Computed values

When Au at the Rh position (Au_Rh) in cubic Laves phase Rh₂La (1 out of 16) is calculated with r2SCAN+rVV10 (remark: doubtful: the average over energy may be far from the value at the Fermi level itself, and can even change the other way), the density of electronic states g(E) within roughly 0.4 eV on either side of the Fermi level is 0.552 states/eV per atom.